| crystal | symmetry | system | theory | lowest Γ-point phonon frequency excluding acoustic modes (imaginary reported as negative) [cm-1] |
|---|---|---|---|---|
| trigonal Y3PtCd2 | P-3m1 | - | SevenNet-0 (machine-learned potential) | -35.56 |
| HgP2 | R3m | - | rev-vdW-DF2 | 24.60 |
| PbSrBiSbO6 | F-43m | - | vdW-DF-cx | -211.8 |
| C10H16N2O2 | P-1 | at 1 GPa | r2SCAN+D3(BJ) | 81.85 |
| trigonal Ni2TeSe6 | P-31m | - | DFT (PBEsol) | 56.33 |
| tetragonal C4H12F2CuN20 | P4nc | - | HSE06+D3(BJ) | 40.04 |
| C4H3BrN2 | P21/c | at 6 GPa | r2SCAN+D3(BJ) | 40.60 |
| rhombohedral ZrB2C | R-3m | in the UB2C lattice | DFT (r2SCAN) | -90.44 |
| La2Pd2AlInGa4 | Pmm2 | - | hybrid DFT (HSE06) | 55.96 |
| trigonal In3AlP2Sb2 | P3m1 | - | PET-OMAD-S (machine-learned potential) | 24.32 |
| hexagonal ScPo | P6_3/mmc | - | PET-MAD-S 1.6 (machine-learned potential) | 68.27 |
| trigonal Sr2AlGaSn2H2 | P3m1 | - | MACE-MPA-0 (machine-learned potential) | 39.30 |
| trigonal In4Al2N3P3 | P3m1 | - | PET-OMat-S (machine-learned potential) | 28.25 |
| MgZnS2 | P-4m2 | +0.75% biaxial strain in the (001) plane | vdW-DF3-opt2 | 103.4 |
| rhombohedral LiIrSn2O6 | R3 | - | hybrid DFT (HSE06) | 152.3 |
| Co5Si | Cmmm | - | MACE-MPA-0 (machine-learned potential) | 143.6 |
| MgGa6Al | P4/mmm | - | hybrid DFT (HSE06) | 35.38 |
| cubic HgGeH6 | Fm-3m | - | WC | 178.1 |
| Au3NbS2Se2 | Cmm2 | - | DFT (r2SCAN) | 22.27 |
| trigonal Co2Ga2Se5 | P-3m1 | - | rVV10 | -56.98 |
| monoclinic SrCa2YTe4 | P2/m | - | DFT (PBEsol) | 53.68 |
| orthorhombic Ca4RhIn3 | Pmm2 | - | SevenNet-l3i5 (machine-learned potential) | 33.59 |
| Co2NiPt2 | R3m | - | PET-OMat-S (machine-learned potential) | 97.62 |
| rhombohedral ordered GaP0.75As0.25 | R3m | - | DFT (PBEsol) | 55.99 |
| Zn5S2Se2Te | C2/m | - | DFT (PBEsol) | -48.10 |
| tetragonal CuHg2GaS4 | I-42m | - | PET-MAD-S 1.6 (machine-learned potential) | 35.74 |
| InGaP2 | P3m1 | - | GFN1-xTB (tight binding) | 54.45 |
| monoclinic CeWO4 | C2/c | - | CHGNet 0.3.0 (machine-learned potential) | 77.59 |
| 4H-Ge | - | - | MACE-MPA-0 (machine-learned potential) | 58.16 |
| MgZnSeTe | Cc | - | PET-OMAD-S (machine-learned potential) | 55.92 |
| tetragonal ZrCo3Al2 | P4/mmm | - | DFT (r2SCAN) | 123.4 |
| C24H12B2N4S4 | P-1 | at 1.5 GPa | r2SCAN+D3(BJ) | 40.09 |